- Cu2LiO2 (Pnma): hybrid DFT (HSE06) calculated band gap 2.37 eV
- Au3Cs2F12Na (R-3): DFT (r2SCAN) calculated band gap 3.07 eV
- γ-PdCl2 (P21/c): hybrid DFT (HSE06) calculated band gap 2.09 eV
- CaCoF6Tl2 (R-3m): r2SCAN+U calculated band gap 3.52 eV